Calculated properties

NaLi$_3$FeH$_6$ in No. 166 was studied in r2SCAN meta-GGA, where its formation energy equals -0.36 eV/atom.
Hf$_2$ZrAg in No. 123 was studied in r2SCAN meta-GGA, where its quadrupole coupling size (Zr) equals 7.43 MHz, its highest NQR line (Zr) equals 2.23 MHz, its field gradient Vzz (Ag) equals -5.78 ×10²¹ V/m² and its field gradient's asymmetry (Ag) equals 0.00.
Within r2SCAN meta-GGA, Nb$_3$Co$_5$ in No. 65 is found to have a unscreened plasma energy of free electrons of 2.99 eV, a least unscreened plasma energy over polarisations of 2.82 eV, a lowest plasmon of 17.34 eV, a sunlight absorbed by an opaque piece of 43 %, a daylight through a 10 nm film of 16 % and a width of hyperbolic range of 0.00 eV.
Within r2SCAN+U, MgV$_4$O$_4$(PO$_4$)$_4$ in No. 2 is found to have a Curie temperature of 14 K, a mean field temperature of 35 K, a Curie Weiss temperature of 35 K, a magnon bandwidth of 30 meV, a spin wave stiffness of 33 meV Å² and an exchange stiffness of 0.08 pJ/m.